{"formula": "Sn₂TeSe₆", "case": "sheet", "xc": "HLE17", "ionization potential (IP) [eV]": 7.12}
{"formula": "Bi₂S₂Se", "case": "sheet", "xc": "HISS", "ionization potential (IP) [eV]": 7.20}